DFT results

Crystal & Space group & Theory & Remark & Energy of mixing from Cs4AuBr3 and Cs4AgBr3 in the Cmmm structure [meV/atom] \\
\hline
cesium silver gold bromide (Cs8AgAuBr6) & Immm, orthorhombic & AM05 & doubtful: it includes the strain energy of another functional's geometry & 0.311 \\